{"compound": "CaNiZn4 intermetallic", "space_group": "#187", "method": "GGA-PBEsol", "C33 [GPa]": 175.9, "C44 [GPa]": 46.37, "direction-averaged ωp [eV]": 5.542, "Drude ħω_p (ab-plane component) [eV]": 4.905, "unscreened plasma frequency along c [eV]": 6.636, "bulk resistivity × MFP, directional mean [10⁻¹⁶ Ω m²]": 11.41}
{"compound": "InBiO2S", "space_group": "#99", "method": "LDA", "C33 [GPa]": 136.3, "C44 [GPa]": 12.59, "polycrystalline Poisson's ratio ν (Hill average)": 0.363, "aggregate compressional wave velocity VP [km/s]": 4.374, "speed of sound (shear waves, polycrystal) [km/s]": 2.029, "Debye temperature ΘD from the average sound velocity [K]": 259.9}
{"compound": "NbTiCAs", "space_group": "#186", "method": "GGA-PBEsol", "C33 [GPa]": 359.0, "C44 [GPa]": 187.4, "polycrystalline Poisson's ratio ν (Hill average)": 0.230, "aggregate compressional wave velocity VP [km/s]": 7.392, "speed of sound (shear waves, polycrystal) [km/s]": 4.377, "Debye temperature ΘD from the average sound velocity [K]": 607.1}
{"compound": "titanium orthosilicate", "space_group": "#82", "method": "GGA-PBEsol", "C33 [GPa]": 130.8, "C44 [GPa]": 34.02, "polycrystalline Poisson's ratio ν (Hill average)": 0.387, "aggregate compressional wave velocity VP [km/s]": 8.624, "speed of sound (shear waves, polycrystal) [km/s]": 3.704, "Debye temperature ΘD from the average sound velocity [K]": 455.6}
{"compound": "CaSc2ZrO6 (calcium scandium zirconium oxide)", "space_group": "#148", "method": "HSE06", "C33 [GPa]": 129.5, "C44 [GPa]": 35.29, "polycrystalline Poisson's ratio ν (Hill average)": 0.256, "aggregate compressional wave velocity VP [km/s]": 7.185, "speed of sound (shear waves, polycrystal) [km/s]": 4.115, "Debye temperature ΘD from the average sound velocity [K]": 563.7}
{"compound": "CuAgZnGeS4", "space_group": "I-4", "method": "LDA", "C33 [GPa]": 113.2, "C44 [GPa]": 41.29, "polycrystalline Poisson's ratio ν (Hill average)": 0.343, "aggregate compressional wave velocity VP [km/s]": 5.112, "speed of sound (shear waves, polycrystal) [km/s]": 2.501, "Debye temperature ΘD from the average sound velocity [K]": 313.6}
{"compound": "NaBaTi2O6", "space_group": "P4/mmm", "method": "GGA-PBEsol", "C33 [GPa]": 320.5, "C44 [GPa]": 89.35, "polycrystalline Poisson's ratio ν (Hill average)": 0.255, "aggregate compressional wave velocity VP [km/s]": 7.870, "speed of sound (shear waves, polycrystal) [km/s]": 4.516, "Debye temperature ΘD from the average sound velocity [K]": 651.8}
{"compound": "Mn4BC", "space_group": "#97", "method": "GGA-PBEsol", "C33 [GPa]": 349.7, "C44 [GPa]": 138.8, "polycrystalline Poisson's ratio ν (Hill average)": 0.353, "aggregate compressional wave velocity VP [km/s]": 7.910, "speed of sound (shear waves, polycrystal) [km/s]": 3.774, "Debye temperature ΘD from the average sound velocity [K]": 623.3}
{"compound": "LaPdGa2Al4 intermetallic", "space_group": "#123", "method": "HSE06", "C33 [GPa]": 148.7, "C44 [GPa]": 63.47, "polycrystalline Poisson's ratio ν (Hill average)": 0.266, "aggregate compressional wave velocity VP [km/s]": 5.495, "speed of sound (shear waves, polycrystal) [km/s]": 3.102, "Debye temperature ΘD from the average sound velocity [K]": 385.6}
{"compound": "Al3PTe2", "space_group": "#139", "method": "HSE06", "remark": "doubtful: it relaxed to a cell whose proportions differ from the given one's by over 8%", "C33 [GPa]": 13.83, "C44 [GPa]": 6.65, "polycrystalline Poisson's ratio ν (Hill average)": 0.221}
{"compound": "AuTi4AsN2", "space_group": "#187", "method": "GGA-PBEsol", "C33 [GPa]": 340.1, "C44 [GPa]": 91.95, "polycrystalline Poisson's ratio ν (Hill average)": 0.311, "aggregate compressional wave velocity VP [km/s]": 6.172, "speed of sound (shear waves, polycrystal) [km/s]": 3.232, "Debye temperature ΘD from the average sound velocity [K]": 460.4}
{"compound": "Co2Cd2Ge (cobalt cadmium germanide)", "space_group": "#164", "method": "HSE06", "C33 [GPa]": 118.0, "C44 [GPa]": 58.45, "polycrystalline Poisson's ratio ν (Hill average)": 0.341, "aggregate compressional wave velocity VP [km/s]": 4.331, "speed of sound (shear waves, polycrystal) [km/s]": 2.127, "Debye temperature ΘD from the average sound velocity [K]": 283.7}
{"compound": "TaTiN", "space_group": "P31m", "method": "GGA-PBEsol", "C33 [GPa]": 448.0, "C44 [GPa]": 140.3, "polycrystalline Poisson's ratio ν (Hill average)": 0.276, "aggregate compressional wave velocity VP [km/s]": 6.411, "speed of sound (shear waves, polycrystal) [km/s]": 3.567, "Debye temperature ΘD from the average sound velocity [K]": 509.8}
{"compound": "Sc2Ru4ZnGa", "space_group": "P4/mmm", "method": "GGA-PBEsol", "C33 [GPa]": 241.0, "C44 [GPa]": 82.87, "polycrystalline Poisson's ratio ν (Hill average)": 0.339, "aggregate compressional wave velocity VP [km/s]": 5.453, "speed of sound (shear waves, polycrystal) [km/s]": 2.691, "Debye temperature ΘD from the average sound velocity [K]": 368.9}
{"compound": "zircon-type hafnium(IV) silicate", "method": "r²SCAN", "C33 [GPa]": 506.5, "C44 [GPa]": 119.5, "polycrystalline Poisson's ratio ν (Hill average)": 0.292, "aggregate compressional wave velocity VP [km/s]": 7.560, "speed of sound (shear waves, polycrystal) [km/s]": 4.099, "Debye temperature ΘD from the average sound velocity [K]": 618.2}
{"compound": "Hf2ZrTiN4", "space_group": "P3m1", "method": "GGA-PBEsol", "C33 [GPa]": 580.5, "C44 [GPa]": 115.0, "polycrystalline Poisson's ratio ν (Hill average)": 0.256, "aggregate compressional wave velocity VP [km/s]": 6.837, "speed of sound (shear waves, polycrystal) [km/s]": 3.917, "Debye temperature ΘD from the average sound velocity [K]": 582.4}
{"compound": "BeCu2GeS4", "space_group": "I-42m", "method": "GGA-PBEsol", "C33 [GPa]": 131.5, "C44 [GPa]": 56.15, "polycrystalline Poisson's ratio ν (Hill average)": 0.302, "aggregate compressional wave velocity VP [km/s]": 5.917, "speed of sound (shear waves, polycrystal) [km/s]": 3.150, "Debye temperature ΘD from the average sound velocity [K]": 408.7}
{"compound": "ZnBeSi2Sb4", "space_group": "#82", "method": "r²SCAN", "C33 [GPa]": 98.44, "C44 [GPa]": 49.32, "maximum zone-centre vibrational frequency of the computational cell [cm⁻¹]": 469.1, "polycrystalline Poisson's ratio ν (Hill average)": 0.228, "aggregate compressional wave velocity VP [km/s]": 4.775, "speed of sound (shear waves, polycrystal) [km/s]": 2.834}
{"compound": "HfV2WO10 (hafnium vanadium tungsten oxide)", "space_group": "#75", "method": "GGA-PBEsol", "C33 [GPa]": 211.4, "C44 [GPa]": 30.55, "polycrystalline Poisson's ratio ν (Hill average)": 0.300, "aggregate compressional wave velocity VP [km/s]": 5.628, "speed of sound (shear waves, polycrystal) [km/s]": 3.008, "Debye temperature ΘD from the average sound velocity [K]": 421.1}
{"compound": "CuYGe", "space_group": "P63mc", "method": "GGA-PBEsol", "C33 [GPa]": 93.93, "C44 [GPa]": 76.13, "polycrystalline Poisson's ratio ν (Hill average)": 0.241, "aggregate compressional wave velocity VP [km/s]": 5.066, "speed of sound (shear waves, polycrystal) [km/s]": 2.960, "Debye temperature ΘD from the average sound velocity [K]": 370.8}
{"compound": "HfTiGe (hafnium titanium germanide)", "space_group": "#139", "method": "GGA-PBEsol", "C33 [GPa]": 297.3, "C44 [GPa]": 91.17, "polycrystalline Poisson's ratio ν (Hill average)": 0.287}
{"compound": "MoCo3Si4 (molybdenum cobalt silicide)", "space_group": "#146", "method": "GGA-PBEsol", "C33 [GPa]": 354.9, "C44 [GPa]": 88.60, "polycrystalline Poisson's ratio ν (Hill average)": 0.303, "aggregate compressional wave velocity VP [km/s]": 7.052, "speed of sound (shear waves, polycrystal) [km/s]": 3.746, "Debye temperature ΘD from the average sound velocity [K]": 548.9}
{"compound": "PtNi3Si2 (platinum nickel silicide)", "space_group": "#99", "method": "GGA-PBEsol", "C33 [GPa]": 391.3, "C44 [GPa]": 54.17, "direction-averaged ωp [eV]": 3.420, "Drude ħω_p (ab-plane component) [eV]": 3.611, "unscreened plasma frequency along c [eV]": 3.002, "bulk resistivity × MFP, directional mean [10⁻¹⁶ Ω m²]": 25.28}
{"compound": "YMgRh2Ge2", "space_group": "P-3m1", "method": "GGA-PBEsol", "C33 [GPa]": 160.0, "C44 [GPa]": 59.20, "direction-averaged ωp [eV]": 4.829, "Drude ħω_p (ab-plane component) [eV]": 5.060, "unscreened plasma frequency along c [eV]": 4.328, "bulk resistivity × MFP, directional mean [10⁻¹⁶ Ω m²]": 12.76}